{"formula": "an isolated pair of neutral Sr and Sb atoms", "case": "lowest electronic state found, spin-unrestricted", "xc": "scalar-relativistic r2SCAN", "difference between the numbers of majority- and minority-spin electrons at 2.2 Å": 1, "difference between the numbers of majority- and minority-spin electrons at 2.4 Å": 1, "difference between the numbers of majority- and minority-spin electrons at 2.6 Å": 1, "difference between the numbers of majority- and minority-spin electrons at 2.8 Å": 1}